Computed values

## Mn₃Sn in Fm3̄m
r²SCAN results
total spin moment (SOC included): 3.38 μB per formula unit